{"formula": "Cs2Cu3SnF12", "sg": "R-3m", "case": "neutral Cs vacancy, 36-atom cell, from the pure elements", "xc": "rMS-RPBEl", "remark": "not the ground state; doubtful: it includes the strain energy of another functional's geometry", "defect formation enthalpy ΔHf [eV]": 4.71}
{"formula": "HfZr3N", "sg": "#221", "case": "neutral zirconium vacancy defect, 40-atom cell, from the pure elements", "xc": "DFT-r2SCAN", "remark": "doubtful", "defect formation enthalpy ΔHf [eV]": 3.91}
{"formula": "TaMoS4", "sg": "#160", "case": "neutral sulfur vacancy defect (site 4 of 4), 24-atom cell, from the pure elements", "xc": "PET-OMAD-S (machine-learned potential)", "remark": "doubtful: it includes the strain energy of another functional's geometry", "defect formation enthalpy ΔHf [eV]": 3.27}
{"formula": "Ti6CN2O3", "sg": "#2", "case": "neutral titanium vacancy defect (next to 1 C, 2 N and 3 O), 36-atom cell, from the pure elements", "xc": "DFT-r2SCAN", "defect formation enthalpy ΔHf [eV]": 1.62}
{"formula": "W2SeTe3", "case": "neutral tellurium-on-selenium antisite in a sheet, 36-atom cell, from the pure elements", "xc": "DFT (LDA)", "remark": "doubtful: it includes the strain energy of another functional's geometry", "defect formation enthalpy ΔHf [eV]": 0.64}
{"formula": "La3Cu4Zn7", "sg": "#12", "case": "neutral lanthanum vacancy defect (site 1 of 2), 28-atom cell, from the pure elements", "xc": "DFT-HSE06", "remark": "doubtful: it includes the strain energy of another functional's geometry", "defect formation enthalpy ΔHf [eV]": 2.62}
{"formula": "AgAu3Cu2Sn2", "sg": "Pm", "case": "neutral Sn vacancy (8-fold site), 32-atom cell, from the pure elements", "xc": "DFT-r2SCAN", "remark": "doubtful: it includes the strain energy of another functional's geometry", "defect formation enthalpy ΔHf [eV]": 0.58}
{"formula": "HfPd8Al2", "sg": "#71", "case": "neutral palladium vacancy defect (next to 2 Al, 2 Hf and 8 Pd), 33-atom cell, from the pure elements", "xc": "DFT-PBEsol", "defect formation enthalpy ΔHf [eV]": 1.53}
{"formula": "AgSnSb", "sg": "#216", "case": "neutral antimony vacancy defect, 24-atom cell, from the pure elements", "xc": "PET-OMAD-S (machine-learned potential)", "defect formation enthalpy ΔHf [eV]": 0.75}
{"formula": "ZrTiTe4", "sg": "#10", "case": "neutral zirconium-on-titanium antisite, 24-atom cell, from the pure elements", "xc": "r²SCAN+D3(BJ)", "defect formation enthalpy ΔHf [eV]": -0.72}
{"formula": "orthorhombic YPdAl", "case": "neutral interstitial aluminum, 24-atom cell, from the pure elements", "xc": "AM05", "remark": "doubtful: it includes the strain energy of another functional's geometry", "defect formation enthalpy ΔHf [eV]": 1.76}
{"formula": "Sr2Cu3Se2O2", "sg": "#139", "case": "neutral selenium vacancy defect, 36-atom cell, from the pure elements", "xc": "MACE-MPA-0 (machine-learned potential)", "defect formation enthalpy ΔHf [eV]": 2.61}